Calculated properties

- P6/mmm LaCu2(0001) on P21/m V2O5(001): r2SCAN+rVV10 with HSE06 band edges (remark: this method failed a lab check: a barrier's change between two metals on one substrate) n-type Schottky barrier 0.25 eV, p-type Schottky barrier 2.58 eV
- ZrNi2Ga/Ge(110) interface: r2SCAN meta-GGA γ_int 0.28 J/m2
- Mg/Cd2SeTe(001) interface: r2SCAN with HSE06 band edges (remark: this method failed a lab check: a barrier's change between two contacts on one III–V crystal; this method failed a lab check: a barrier's change between two nitrides or other such compounds on Si or Ge) n-type Schottky barrier -0.35 eV, p-type Schottky barrier 1.45 eV
- Ir(111) on SrMoO4(001) (scheelite structure): r2SCAN+rVV10 interfacial separation 2.22 angstrom